Ag₃AsSe₃ in R3c ((0001)-plane biaxial strain: -0.75%) was studied in PBEsol, where its hole effective mass (harmonic mean over directions) equals 0.344 m₀, its strain energy per atom equals 0.354 meV/atom and its mean in-plane stress σ_∥ (positive = tensile) equals -0.307 GPa. perfluoromethane phase II (under 1.5 GPa pressure) was studied in rVV10 (remark: doubtful), where its hole effective mass (harmonic mean over directions) equals 6.415 m₀. Ba₂CdSeO₆ in Fm3̄m was studied in r²SCAN (remark: doubtful), where its hole effective mass (harmonic mean over directions) equals 1.508 m₀. C₄H₉NO₂Se in P1̄ (+0.5% axial strain in the [010] direction) was studied in HSE06+D3(BJ) (remark: doubtful), where its hole effective mass (harmonic mean over directions) equals 2.544 m₀. CaLa₂Nb₂O₉ in I4/mmm was studied in PBEsol (remark: doubtful), where its hole effective mass (harmonic mean over directions) equals 2.524 m₀. Within LDA, C₆H₄FNO₂ in P1 (under 2 GPa pressure) is found to have a hole effective mass (harmonic mean over directions) of 4.408 m₀. Within LDA, BaGe₃Te₄ in Pm ((100)-plane biaxial strain: +1.5%) is found to have a hole effective mass (harmonic mean over directions) of 0.660 m₀. Within vdW-DF3-opt1, dilithium disulfide in P6₃/mmc ((0001)-plane biaxial strain: +1.5%) is found to have a hole effective mass (harmonic mean over directions) of 0.884 m₀.